r²SCAN+rVV10 gives amorphous Si64N26C10 at 2.445 g/cm³ (remark: a learned potential made the glass) a harmonic c_V at 500 K of 0.921 J/g·K and a harmonic c_V at 600 K of 0.966 J/g·K.
r²SCAN+rVV10 predicts that amorphous Sb29Ge9Te62 (remark: a learned potential made the glass) has a harmonic c_V at 500 K of 0.204 J/g·K and a harmonic c_V at 600 K of 0.205 J/g·K.